First-principles data

HSE06 ΔSCF on r2SCAN geometries run on amorphous In-Ga oxide (In:Ga = 3:1), O atom (neighbours In at 2.07 Å (which has 5 O), In at 2.08 Å (5 O), In at 2.11 Å (5 O); 2.34 Å from the defect) at interstitial H (charge -1; as H on metal; nearest metals In at 1.8 Å, In at 2.1 Å, In at 2.3 Å, In at 2.8 Å and In at 3.5 Å) (remark: not checked against measurements; a learned potential made the glass; usually not the lowest form at this charge; without the cell's charged background, about 0.2 eV higher per unit of positive charge) finished: O 1s core-level binding energy shift relative to the O average in the defect-free film = -0.16 eV
B2GP-PLYP-D3(BJ)//ωB97X-D3(BJ) run on the gas-phase ion-pair formation e⁻ + CrO2H(NMe2) → Cr(O)H(NMe2)⁺ + O⁻ + e⁻ (remark: not checked against measurements; the double hybrid and the other functionals disagree) finished: thermochemical threshold at 0 K = 14.28 eV
DFT (r2SCAN) run on BP (space group F-43m) doped with Si to 2.7×10²¹ cm⁻³ (6.25% substitution of P), periodic neutral impurities, r2SCAN lattice of the undoped host, spin-orbit coupling neglected (remark: the same calculation in HSE06 missed its lab check) finished: conductivity effective mass of the undoped host with the same number of holes in the rigid-band model = 0.446 m₀, unscreened intraband plasma energy ħω_p of the dopant-free host with the Fermi level rigidly shifted to the same hole density = 2.88 eV
DD-RSH-CAM run on trigonal YOF, platinum on the yttrium site (Pt_Y) (remark: spin-orbit coupling matters here, and is left out; less sure for a partly filled d or f shell; the host's gap may be too wide) finished: charge-state transition level (0/-1) referenced to the VBM = 3.08 eV, charge-state transition level (0/-1) under the CBM = 5.45 eV
LAK on r2SCAN geometries run on amorphous In-Ga oxide (In:Ga = 2:1), O atom (neighbours Ga at 1.88 Å (which has 5 O), In at 2.03 Å (4 O), In at 2.28 Å (6 O), In at 2.31 Å (6 O); 3.87 Å from the defect) at an O vacancy (charge +2; the missing O was bonded to 2 In and 1 Ga; nearest metals Ga at 2.0 Å, In at 2.0 Å, In at 2.5 Å, In at 3.4 Å and In at 3.4 Å) (remark: such values missed their lab check; a learned potential made the glass) finished: C_Q (e²qQ/h) of ¹⁷O = -2.92 MHz, electric field gradient asymmetry parameter = 0.48
hybrid DFT (HSE06) run on Si on Hf's site near the interface of monoclinic HfO2(001) on amorphous SiO2, 3.9 Å into the monoclinic HfO2 from interface 1, at a site bonded to 7 O, Fermi level at the VBM of monoclinic HfO2, against Si and hcp Hf (remark: one site in one model; includes a wider rearrangement of the stack; a hybrid's energy for a metal is a doubtful reference; not checked against measurements) finished: formation energy (q = +2) = 0.93 eV, formation energy (q = +1) = 2.67 eV
r2SCAN on HSE06 geometries run on 4H-SiC, complex formed by arsenic on the silicon site and beryllium on the silicon site (As_Si–Be_Si), 4H polytype, charge 0, spin 1/2, on the hexagonal site of Si and the quasi-cubic site of Si, about C1 symmetry, nucleus: Si with 4 C at 1.86 to 1.90 Å, 1.86 Å from the atom with the most spin, the 2nd highest in isotropic coupling's size of 3 such (remark: the isotropic part lacks core polarization) finished: isotropic hyperfine constant a(²⁹Si) = 25.0 MHz, silicon-29 dipolar hyperfine coupling constant (A∥ − A_iso)/2 = 0.74 MHz
DFT (r2SCAN) run on non-polar orthorhombic (Pbcn) HfO2 with La on 12.5% of the cation sites and compensating vacancies on 3.12% of the O sites, clamped to the polar phase's (001) plane at -2% biaxial strain, in its own lowest orientation, one quasi-random Hf28La4O62 cell (remark: not checked against measurements; the polar phase is strongly distorted) finished: energy above the polar Pca2_1 film = -2.0 meV per formula unit
RPBE on r2SCAN geometries run on Ga-for-Hf substitution in amorphous Hf₄₁Si₁₁N₄₈, arithmetic mean over sites (remark: not checked against measurements; a learned potential made the glass; some hops end in hardly any well; sites were chosen for an easy hop of the host's atom) finished: Em (hop into adjacent Hf vacancy) = 0.50 eV
hybrid DFT (HSE06) run on monoclinic HfO2 [P21/c], C on O's site next to La on Hf's site, on the O site with 3 Hf neighbours at a mean 2.08 Å, net spin 1 μB at charge +2 and 2 μB at charge +1, in a metastable form at charge +2 (remark: it has rearranged away from the named sites; one charge is never the lowest (negative U); the host also self-traps holes; from an extrapolated curve; such barriers missed their lab check, and real ones can be far lower) finished: classical hole capture barrier at charge +1 from the configuration coordinate diagram = 0.23 eV
LAK ΔSCF on r2SCAN geometries run on amorphous GaZnO_x (Ga/Zn = 1/2), Zn atom (neighbours O at 1.89, 1.89, 2.13 and 2.14 Å; nearest metal Zn at 2.73 Å; 3.43 Å from the defect) at an O vacancy (charge +2; the missing O was bonded to 3 Zn; nearest metals Zn at 1.8 Å, Zn at 1.9 Å, Ga at 3.0 Å, Ga at 3.1 Å and Ga at 3.2 Å) (remark: not checked against measurements; a learned potential made the glass; includes a lasting rearrangement of the glass; without the cell's charged background, about 0.2 eV higher per unit of positive charge) finished: Zn 2p core-level binding energy shift relative to the Zn average in the defect-free film = 0.28 eV
HSE06 on r2SCAN geometries run on amorphous InGaO_x (In/Ga = 1/5), O atom (bonded to 1 In and 2 Ga at 1.87 to 2.10 Å), quenched structure 5, no defects (remark: such values missed their lab check; a learned potential made the glass) finished: C_Q (e²qQ/h) of ¹⁷O = 5.23 MHz